Computed values

A fluorine substitutional on selenium in ordered Cd₀.₅Zn₀.₅Se (Pmn2₁, No. 31) (site 2a at 0 0.1 0.61) was studied in r²SCAN+rVV10 with HSE06 band edges, where its zero-phonon energy for hole capture at a centre of charge -1 equals 1.23 eV, its relaxation energy for hole capture in charge state -1 equals 0.57 eV, its ⟨ħω⟩ (h⁺ capture, initial q = -1) equals 19 meV, its lower bound to the Huang-Rhys S factor for hole capture at a centre in charge state -1 equals 29.8, its classical nonradiative hole-trapping barrier (defect charge -1 before capture) equals 0.19 eV and its luminescence band maximum for radiative capture of a hole by the defect with charge -1 equals 0.66 eV.